DFT results

Q: What does DFT (r2SCAN) give for ScAsO3 (R3m)?
A: The harmonic average of the effective mass of holes over crystal directions is 1.863 m_0, the modulus of rigidity (Hill average) is 32.74 GPa, the E_VRH is 87.91 GPa, the elastic constant C11 is 188.0 GPa, the elastic constant C12 is 107.8 GPa and the elastic constant C13 is 57.00 GPa.

Q: What does r2SCAN-L give for Br substituting for As (6-fold site) in WAs2 (C2/m) (1 in 24) (remark: doubtful: it includes the strain energy of another functional's geometry)?
A: The substitution energy is 1.85 eV.